CdLaSbO (P4/nmm, #129) | r²SCAN | number of electrons in occupied 5s states per Sb atom: 1.7 | occupied Sb 5s band centre relative to the VBM: -9.37 eV | number of electrons in occupied 5p states per Sb atom: 4.3 | occupied Sb 5p band centre relative to the VBM: -2.43 eV | number of electrons in occupied 2p states per O atom: 4.7 | occupied O 2p band centre relative to the VBM: -4.23 eV